Calculated properties

We ran r²SCAN on LaRuGeN (space group P4/nmm) and found that its imaginary part of the interband dielectric function at 3 eV is 10 and its imaginary part of the interband dielectric function at 5 eV is 7.6.